Calculated properties

amorphous indium-gallium oxide (1:5 In:Ga), Ga atom (bonded to 4 O; to 5 O without the defect; 2.07 Å from the defect) at an O vacancy (charge +2; the missing O was bonded to 3 Ga; nearest metals Ga at 2.0 Å, Ga at 2.1 Å, Ga at 2.5 Å, In at 3.0 Å and Ga at 3.3 Å)
functional: HSE06 on r2SCAN geometries
remark: such values missed their lab check; a learned potential made the glass
C_Q(⁷¹Ga): -23.7 MHz

amorphous InGaZnO4 (cooled at 270 K/ps), Ga atom (bonded to 4 O; 3.74 Å from the defect) at an O vacancy holding two H (charge 0; as two H on metals; the missing O was bonded to 2 In and 2 Ga; nearest metals Ga at 1.8 Å, In at 2.1 Å, Ga at 2.4 Å, In at 2.5 Å and In at 3.6 Å)
functional: r2SCAN
remark: such values missed their lab check; a learned potential made the glass
C_Q(⁷¹Ga): 13.1 MHz
EFG asymmetry parameter η: 0.89

amorphous In-Ga oxide (In:Ga = 1:1), Ga atom (bonded to 4 O; 3.67 Å from the defect) at an O vacancy (charge 0; the missing O was bonded to 2 In and 1 Ga; nearest metals Ga at 1.7 Å, In at 1.9 Å, In at 2.0 Å, Ga at 3.7 Å and In at 3.7 Å)
functional: LAK on r2SCAN geometries
remark: such values missed their lab check; a learned potential made the glass; the structure isn't a minimum in HSE06; the sign means little, as η is near 1
C_Q(⁷¹Ga): -4.7 MHz

amorphous gallium-zinc oxide (1:2 Ga:Zn), Ga atom (bonded to 4 O; to 5 O without the defect; 3.38 Å from the defect) at an O vacancy holding two H (charge 0; as two H on metals; the missing O was bonded to 2 Ga and 1 Zn; nearest metals Ga at 1.8 Å, Zn at 2.0 Å, Zn at 2.5 Å, Zn at 2.6 Å and Zn at 3.5 Å)
functional: HSE06 on r2SCAN geometries
remark: such values missed their lab check; a learned potential made the glass; includes a lasting rearrangement of the glass
C_Q(⁷¹Ga): -6.6 MHz

amorphous oxide with a metal composition of In:Ga:Zn = 1:2:1, Ga atom (bonded to 4 O at 1.80 to 1.86 Å), pristine, quenched model 1
functional: HSE06 on r2SCAN geometries
remark: such values missed their lab check; a learned potential made the glass
C_Q(⁷¹Ga): -10.6 MHz

amorphous oxide with a metal composition of In:Ga:Zn = 1:3:2, Ga atom (bonded to 4 O; 3.51 Å from the defect) at an O vacancy holding two H (charge +2; as one H on metal and a hydroxyl; the missing O was bonded to 2 In and 1 Ga; nearest metals Ga at 1.9 Å, In at 2.1 Å, In at 2.2 Å, Ga at 3.2 Å and Ga at 3.2 Å)
functional: r2SCAN
remark: such values missed their lab check; a learned potential made the glass
C_Q(⁷¹Ga): 15.0 MHz
EFG asymmetry parameter η: 0.17

amorphous In-Ga-Zn oxide (In:Ga:Zn = 1:1:4), Ga atom (bonded to 4 O at 1.83 to 1.87 Å), defect-free, quenched sample 3
functional: HSE06 on r2SCAN geometries
remark: such values missed their lab check; a learned potential made the glass
C_Q(⁷¹Ga): -9.4 MHz

am-Ga2O3, Ga atom (bonded to 5 O; to 4 O without the defect; 2.49 Å from the defect) at interstitial H (charge +1; as a hydroxyl; nearest metals Ga at 2.4 Å, Ga at 2.5 Å, Ga at 2.5 Å, Ga at 2.7 Å and Ga at 2.8 Å)
functional: HSE06 on r2SCAN geometries
remark: such values missed their lab check; a learned potential made the glass
C_Q(⁷¹Ga): -20.0 MHz

amorphous In-Ga oxide (In:Ga = 1:2), Ga atom (bonded to 6 O; 3.50 Å from the defect) at an O vacancy (charge +2; the missing O was bonded to 1 In and 2 Ga; nearest metals Ga at 1.8 Å, Ga at 2.2 Å, In at 2.7 Å, Ga at 3.5 Å and Ga at 3.5 Å)
functional: HSE06 on r2SCAN geometries
remark: such values missed their lab check; a learned potential made the glass; includes a lasting rearrangement of the glass
C_Q(⁷¹Ga): -24.5 MHz

amorphous gallium-zinc oxide (5:1 Ga:Zn), Ga atom (bonded to 4 O at 1.83 to 1.90 Å), pristine, quenched model 1
functional: LAK on r2SCAN geometries
remark: such values missed their lab check; a learned potential made the glass
C_Q(⁷¹Ga): 17.3 MHz

amorphous In-Ga-Zn oxide (In:Ga:Zn = 4:2:3), Ga atom (bonded to 4 O at 1.79 to 1.89 Å), defect-free, quenched sample 6
functional: r2SCAN
remark: such values missed their lab check; a learned potential made the glass
C_Q(⁷¹Ga): 16.4 MHz
EFG asymmetry parameter η: 0.52

amorphous In-Ga-Zn oxide (In:Ga:Zn = 5:1:6), Ga atom (bonded to 5 O at 1.81 to 2.09 Å), defect-free, quenched sample 4
functional: r2SCAN
remark: such values missed their lab check; a learned potential made the glass
C_Q(⁷¹Ga): 10.3 MHz
EFG asymmetry parameter η: 0.63

amorphous oxide with a metal composition of In:Ga:Zn = 2:2:1, Ga atom (bonded to 4 O at 1.79 to 1.88 Å), pristine, quenched model 5
functional: LAK on r2SCAN geometries
remark: such values missed their lab check; a learned potential made the glass; the sign means little, as η is near 1
C_Q(⁷¹Ga): -17.8 MHz